Computed values

niobium manganese phosphide NbMnP in Pnma, (010) facet, 5.4 Å slab by PBE => magnetic moment per atom 0.8 μB/atom
RuCoNi in P3m1, (11-20) surface, 5.2 Å film by PBE => magnetic moment per atom 0.8 μB/atom
Ni, (111)-oriented slab, thickness ≈ 14 Å, Fe substituted for the outermost Ni by LDA (remark: doubtful) => magnetic moment per atom 1.0 μB/atom
CoPt2Ni2 in Imm2 by PBEsol => magnetic moment per atom 0.8 μB/atom
cubic NiO, (001) facet, 8.4 Å slab by PBE (remark: not the ground state) => magnetic moment per atom 0.9 μB/atom
FePS3, two-dimensional (2D) nanosheet by PBEsol => magnetic moment per atom 0.6 μB/atom
scandium titanium iron oxide ScTiFe2O6 in R3 by PBE (remark: not the ground state) => magnetic moment per atom 0.9 μB/atom
Mn2PAs in Pmc2_1, (010) facet, 11.8 Å slab by PBEsol => magnetic moment per atom 0.9 μB/atom